Computed values

The recoil ejection of SiH from the surface of Si0.5Ge0.5(100)-(2×1), with one H on each dimer atom (kick 50° from the outward normal at a random open azimuth to the group SiH as a whole, which has 3 Si-Ge bonds to the surface and whose Si lies 1.47 Å below the highest atom, 1.22 nm² cell at 0 K, one trajectory after a recoil of 8.626 eV, the departing fragment being the kicked atoms with any ligands that hung on them, less any that have broken away) was studied in r²SCAN molecular dynamics, where its backward pull on the departing fragment at 10.83 fs equals 1.85 eV/Å, its backward pull on the departing fragment at 23.6 fs equals 2.38 eV/Å, its backward pull on the departing fragment at 40.92 fs equals 1.44 eV/Å, its backward pull on the departing fragment at 62.96 fs equals -0.35 eV/Å, its backward pull on the departing fragment at 86.08 fs equals 0.90 eV/Å and its backward pull on the departing fragment at 110.96 fs equals 1.03 eV/Å.
Within r²SCAN molecular dynamics, the recoil ejection of HfCl2 from the surface of (-111) facet of monoclinic HfO2, bare before replacement of O by 2 Cl at 5.3 nm⁻² (kick along the outward normal to the group HfCl2 as a whole with ligands that it shared with its neighbours, which has 4 Hf-O and 2 Cl-Hf bonds to the surface and whose Hf lies 5.73 Å below the highest atom, 1.31 nm² cell at 0 K, one trajectory after a recoil of 19.99 eV, the departing fragment being the kicked atoms with any ligands that hung on them, less any that have broken away) (remark: may be off, as the trajectory didn't conserve energy well) is found to have a backward pull on the departing fragment at 131.86 fs of 3.15 eV/Å, a backward pull on the departing fragment at 165.13 fs of -1.41 eV/Å, a backward pull on the departing fragment at 204.48 fs of -2.07 eV/Å, a backward pull on the departing fragment at 243.48 fs of -0.99 eV/Å, a backward pull on the departing fragment at 282.48 fs of 1.72 eV/Å and a backward pull on the departing fragment at 321.48 fs of 3.49 eV/Å.
Within r²SCAN molecular dynamics, the recoil ejection of Al(NH3) from the surface of AlN(0001), with NH2 on three in four of the top Al atoms and NH3 on the rest (kick along the outward normal to the group Al(NH3) as a whole, which has 3 Al-N bonds to the surface and whose Al lies 2.54 Å below the highest atom, 1.00 nm² cell at 0 K, one trajectory after a recoil of 23.66 eV, the departing fragment being the kicked atoms with any ligands that hung on them, less any that have broken away) is found to have a backward pull on the departing fragment at 44.68 fs of 0.76 eV/Å, a backward pull on the departing fragment at 52.27 fs of 1.05 eV/Å, a backward pull on the departing fragment at 60.22 fs of 1.30 eV/Å, a backward pull on the departing fragment at 88.57 fs of 0.96 eV/Å and a backward pull on the departing fragment at 105.07 fs of 0.48 eV/Å.